Cu6HfZr2As6 (P-31m) by SG4 (remark: doubtful: it includes the strain energy of another functional's geometry) → energy of mixing from Cu2HfAs2 and Cu2ZrAs2 in the P-3m1 structure 0.165 meV/atom